DFT results

[GGA-PBEsol] ordered PbSe₀.₆Te₀.₄ (space group #160): formation energy per atom = -0.25 eV atom⁻¹
[PET-MAD-S 1.6 (machine-learned potential)] BaSrZn₂SiSn (space group #156): G_VRH = 33.97 GPa, Hill-averaged Young's modulus = 81.78 GPa, second-order elastic constant C11 = 105.5 GPa, second-order elastic constant C12 = 23.34 GPa, second-order elastic constant C13 = 24.47 GPa, second-order elastic constant C33 = 66.97 GPa
[HSE] Pb3Ga3Ge2SbO14 (space group P321): volume per atom = 13.9 A^3/atom
[rVV10] AuGaTe2 (space group P1): computed E_gap = 0.00 eV